Simulation summary

formula & space group & case & method & remark & E$_{vac}$ − E$_F$ [eV] \\
\hline
intermetallic Cr$_2$Rh$_5$ (001) surface & C2/c, #15 & 6.7 Å film & DFT-PBEsol & - & 4.57 \\
intermetallic TiCoNiZn (110) surface & F$\bar{4}$3m, #216 & 10.2 Å film & r2SCAN+rVV10 & - & 4.63 \\
Pd$_2$Te$_2$SeS & - & two-dimensional (2D) nanosheet & optB88-vdW & doubtful & 6.06 \\
intermetallic Nb$_2$VAu (110) surface & P4/mmm, #123 & 11.4 Å film & DFT (LDA) & - & 4.68 \\